{"formula": "insertion reaction AlH(CH3)2 + SiF2 → Al(SiHF2)(CH3)2 in the gas phase", "xc": "r2SCAN-D4//ωB97X-D3(BJ)", "reaction enthalpy at 298 K [kJ/mol]": -135.4}